Simulation summary

ScZrTiAl3 intermetallic (R-3m) by r²SCAN -> V/N 18.6 Å³ per atom
Li2Nb4O11 (lithium niobium oxide) (R3c) by r²SCAN -> V/N 12.1 Å³ per atom
F8Hg3O2Sb2 (P-1) by r²SCAN+rVV10 -> V/N 16.1 Å³ per atom
Ca3I3Sb (Pm-3m) by r²SCAN+rVV10 -> V/N 36.2 Å³ per atom
CaPt4Si4 (calcium platinum silicide) (I422) by r²SCAN -> V/N 17.8 Å³ per atom
Cl4Cs2Si (Cm) by r²SCAN -> V/N 35.5 Å³ per atom
BaInNbO6Sr (F-43m) by r²SCAN -> V/N 14.0 Å³ per atom
H3ORb3 (Cmc21) by r²SCAN+rVV10 -> V/N 20.6 Å³ per atom